{"formula": "Zn4S2SeTe", "sg": "P-4m2", "xc": "PET-MAD-S 1.6 (machine-learned potential)", "remark": "without LO-TO splitting", "top zone-centre optical mode [cm⁻¹]": 311}
{"formula": "GaAl4SbAs4", "sg": "Imm2", "case": "at a pressure of 6 GPa", "xc": "PBEsol", "lowest optical-branch frequency at the BZ center (negative for an imaginary mode) [cm⁻¹]": 46.72}
{"formula": "CdTl2SiSe4", "sg": "I-42m", "case": "cell parameters taken from MgTl2SiSe4", "xc": "DD-RSH-CAM+SOC", "computed minimum direct energy gap [eV]": 1.253}
{"formula": "TaZr3C2N2", "sg": "P-6m2", "xc": "RPA@r2SCAN", "E_form [eV per atom]": -1.3}
{"formula": "Ta2NbC3", "sg": "P4/nmm", "xc": "PBEsol", "near-Fermi-level density of states (DOS, window half-width ≈ 0.4 eV) [states/eV per atom]": 0.312}
{"formula": "RbAgCl2", "sg": "P4/nmm", "xc": "MS-B86bl", "cell volume per atom [Å³/atom]": 33}
{"formula": "KCdSbCl6", "sg": "P312", "case": "-2% biaxial strain in the (0001) plane", "xc": "SevenNet-0+D3(BJ) (machine-learned potential)", "lowest optical-branch frequency at the BZ center (negative for an imaginary mode) [cm⁻¹]": 10.97}
{"formula": "sphalerite zinc telluride", "case": "under +3% shear between [001] and [110]", "xc": "PBEsol", "remark": "doubtful", "static dielectric constant ε_0": 12, "measured": "unstrained ZnTe (zincblende, F-43m): static permittivity = 10.1 (single crystal, clamped)"}
{"formula": "Ba2Ca2SbTe2Cl", "sg": "I4/mmm", "xc": "r2SCAN+D4", "remark": "doubtful: it includes the strain energy of another functional's geometry", "ΔH_mix relative to Ba4SbTe2Cl (I4/mmm) and Ca4SbTe2Cl (I4/mmm) [meV/atom]": 54.73}
{"formula": "Ta2NbC2Si", "sg": "I4mm", "case": "cell parameters taken from Ta2VC2Si", "xc": "r2SCAN", "average distance from each atom to its closest neighbor [angstrom]": 2.201, "avg. NN distance at the Nb site (5 neighbors) [angstrom]": 2.147}
{"formula": "SbNO", "sg": "Cc", "case": "+1% equibiaxial strain in (001), other strain components zero", "xc": "BEEF-vdW", "computed minimum direct energy gap [eV]": 1.528}
{"formula": "TiPtAg", "sg": "P4/nmm", "xc": "MACE-MPA-0 (machine-learned potential)", "bulk modulus [GPa]": 143}
{"formula": "NaAgN2O6", "sg": "R-3", "xc": "PBEsol+D3(BJ)", "electron band mass [m₀]": 2.31}
{"formula": "SrCd3C4N8", "sg": "R-3m", "xc": "PBEsol", "bulk modulus [GPa]": 87}
{"formula": "LaRhNiZn", "sg": "R3m", "xc": "PET-OMat-S (machine-learned potential)", "cell volume per atom [Å³/atom]": 19}
{"formula": "Ba2LaRuO6", "sg": "P-1", "case": "-0.5% biaxial strain parallel to (100)", "xc": "HSE06", "remark": "not the ground state", "net magnetization [μ_B/atom]": 0.3}
{"formula": "Hf2WRu", "sg": "P4/mmm", "xc": "HSE06", "computed band gap [eV]": 0.0}
{"formula": "As4Se3", "sg": "R-3m", "case": "+1.5% uniaxial strain along [1-100]", "xc": "r2SCAN+D3(BJ)", "cell volume per atom [Å³/atom]": 23}
{"formula": "AuGe", "sg": "P63/mmc", "xc": "r2SCAN", "resistivity–mean free path product in the basal plane [10⁻¹⁶ Ω m²]": 9.669, "out-of-plane (c-axis) ρλ product [10⁻¹⁶ Ω m²]": 10.75}
{"formula": "ordered Cd0.6Zn0.4Te", "sg": "I-4m2", "xc": "r2SCAN+rVV10", "cell volume per atom [Å³/atom]": 32}
{"formula": "LuGeNO2", "sg": "Imma", "case": "cell parameters taken from LaGeNO2", "xc": "HSE06", "computed minimum direct energy gap [eV]": 1.911}
{"formula": "Al2Se2Te", "sg": "I41md", "xc": "PBEsol", "electron band mass [m₀]": 0.38}
{"formula": "lithium gallium telluride", "sg": "R-3m", "xc": "r2SCAN", "E_form [eV per atom]": -0.5}
{"formula": "Na2ZnGeSeS3", "sg": "Cm", "xc": "r2SCAN", "E_form [eV per atom]": -0.9}